First-principles data

With r2SCAN+rVV10, we obtain for monoclinic Cu2HgSeSnTe3 (space group Cm) a shear elastic modulus of 20 GPa and an elastic modulus (E) of 54 GPa.

With r2SCAN, we obtain for the (10-12) surface of Zr2Ni3Si (space group P63/mmc) (remark: on (10−12), nearest to Ni and Zr) a r2SCAN activation energy for dissociation of adsorbed H2O of 0.24 eV, a r2SCAN saddle-point energy for H2O dissociation of -0.89 eV and a r2SCAN energy of H2O fragments coadsorbed on neighboring sites of -3.06 eV.

Calculations on rhombohedral AsInTeZn (space group R3m) with r2SCAN yield a formation energy of -0.47 eV atom⁻¹.

Calculations on the (010) surface of ZrGeTe3 (space group Pnma) with the study of adsorption in HSE06+D4 (starting from r2SCAN+rVV10's structures) yield a CO adsorption energy (HSE06+D4) of -0.79 eV.

Calculations on ScPt5Ge (space group P4/mmm) with r2SCAN yield a shear elastic modulus of 86 GPa and an elastic modulus (E) of 227 GPa.

With r2SCAN+rVV10, we obtain for monoclinic NiOsSb4 (space group C2/m) a formation energy of -0.12 eV atom⁻¹.

With r2SCAN, we obtain for the (061) surface of Y3Ge7 (space group Cmmm) an E_surf of 0.70 J m⁻².

Calculations on orthorhombic lanthanum monogermanide (space group Cmcm) with r2SCAN yield a D_calc of 6.52 g/cc, a decomposition energy (negative if stable) of -11 meV atom⁻¹, an E_coh of 4.85 eV atom⁻¹ and a D(EF) of 0.63 per eV per atom.

With HSE06, we obtain for monoclinic CaO8V3 (space group C2/m) a mean atomic volume of 13.4 Å³ per atom.

Calculations on V_O^0 in monoclinic cobalt pyroarsenate (space group P21/c) with r2SCAN+U yield a change in net magnetic moment per vacancy of 0.00 Bohr magnetons.

Calculations on GdAu (space group Cmcm) with r2SCAN yield a bulk modulus B of 85 GPa.

Calculations on Ba6Mg7F26 (space group Immm) with DD-r2SCANH with spin-orbit coupling yield an excess of the smallest direct bandgap over the fundamental bandgap at the DD-r2SCANH level of 0.00 eV.